WMo3S7Se [P3m1] / r2SCAN+rVV10 / volume per atom: 18.4 A^3/atom
ordered W0.375Mo0.625N [No. 164], (0001) in-plane biaxial strain of -1% / PET-OMAD-S (machine-learned potential) / volume per atom: 9.8 A^3/atom
SbVTe4 [No. 187] / PBE+D3(BJ) / volume per atom: 26.7 A^3/atom
TiSiO4 [F-43m], at 1.5 GPa / MACE-MPA-0 (machine-learned potential) / volume per atom: 20.6 A^3/atom